Computed values

hybrid DFT (HSE06) gives an O vacancy with added H near the interface of orthorhombic Hf0.5Zr0.5O2(100) on amorphous SiO2 (1.9 Å into the amorphous SiO2 from interface 1) (remark: one site in one model; this method missed its lab check) an isotropic Si-29 hyperfine coupling of the atom with the most spin (charge state 0) of -932.5 MHz.
hybrid DFT (HSE06) gives a Ge vacancy near the SiO2/Si0.75Ge0.25(001) interface (Si0.75Ge0.25 strained to Si) (4.7 Å into the Si0.75Ge0.25 from interface 2, at a site bonded to 1 Ge + 3 Si) (remark: one site in one model; the defect moves or rebonds away from this site; this method missed its lab check) an isotropic Si-29 hyperfine coupling of the atom with the most spin (charge state -1) of -286.7 MHz.
hybrid DFT (HSE06) predicts that Zn on Si's site near the interface of pseudomorphic Si0.75Ge0.25 on Si(001) (2.0 Å into the Si from interface 1, at a site bonded to 4 Si) (remark: one site in one model; a charge may be bound only by the small cell; this method missed its lab check) has an isotropic Si-29 hyperfine coupling of the atom with the most spin (charge state +1) of -81.1 MHz.